Calculated properties

diamond cubic Si (Fd-3m, #227), B at a substitutional site neighboring H at an interstitial site, charge state 0; r2SCAN (remark: such values missed their lab check; one k-point can split like atoms by about 0.3 eV; the frozen core may make Si's shifts 10 to 20% too large); average initial-state Si 2p core-level shift (CLS, binding-energy scale) from pristine bulk for 3 atoms in the shell 2.3 Å from the defect center, lower in value of the shell's 2 environments: -0.06 eV; Si 2p BE shift vs. defect-free bulk in the initial-state approximation (single atom 2.3 Å from the defect centre, higher-valued of 2 environments at this distance): 0.75 eV; Si 2p core-electron binding energy shift ΔCEBE referenced to defect-free bulk (initial-state model, mean of 3 atoms at a distance of 3.6 Å from the defect centre): 0.11 eV; Si 2p core-electron binding energy shift ΔCEBE referenced to defect-free bulk (initial-state model, mean of 4 atoms at a distance of 3.8 Å from the defect centre): -0.02 eV; Si 2p core-electron binding energy shift ΔCEBE referenced to defect-free bulk (initial-state model, mean of 3 atoms at a distance of 4.1 Å from the defect centre): -0.09 eV; initial-state chemical shift of the silicon 2p binding energy for one atom 5.6 Å from the centre of the defect, referenced to the perfect lattice: 0.08 eV